Calculated properties

SevenNet-0 (machine-learned potential) run on TiFeSb in P63mc (remark: doubtful: it relaxed to a cell whose proportions differ from the given one's by over 8%) finished: lowest zone-center optical phonon frequency (negative if imaginary) = 74.66 1/cm
HSE06 run on Pd3Ag6Sn2Bi in P3m1 finished: density of states within about 0.4 eV of the Fermi energy = 0.243 states/eV per atom
PBEsol run on PuF3 in P63/mmc, under uniaxial strain of +1.6% in the [11-20] direction finished: largest on-site spin moment = 4.408 μB, strain-induced change in total energy = 1.229 meV/atom, applied uniaxial stress (σ > 0 for tension) = 1.905 GPa
LDA run on C30H36Br2N2S4 in P-1 (remark: doubtful: it relaxed to a cell whose proportions differ from the given one's by over 8%) finished: volume = 9.4 Å³ per atom
MACE-MPA-0 (machine-learned potential) run on TaW2BC in Pmc21 finished: formation energy from the elements = -0.03 eV atom⁻¹
TM run on CrVAl in I4mm (remark: doubtful: it includes the strain energy of another functional's geometry) finished: formation energy from the elements = -0.17 eV atom⁻¹
PBEsol run on SrIn2As2 in R-3m finished: volume = 28.0 Å³ per atom
optB86b-vdW run on α-Sr2VO4 in I4/mmm finished: net magnetic moment μ = 0.12 μ_B/atom
PBEsol run on BaP2O6 in C2/c finished: conduction-band effective mass = 0.52 m_0
PET-OMAD-S (machine-learned potential) run on In2Sb2Se3Te3 in P2/m (remark: doubtful: it includes the strain energy of another functional's geometry) finished: formation energy from the elements = -0.26 eV atom⁻¹
PBEsol run on Ba2CaTcO6 in I4/m (remark: doubtful: the cell's symmetry or starting geometry may have kept it from a lower structure) finished: avg. NN distance rNN = 2.139 angstrom
EAM (force field) run on MoWCo4Ni2 in Cmmm (remark: doubtful: it relaxed to a cell whose proportions differ from the given one's by over 8%) finished: volume = 12.1 Å³ per atom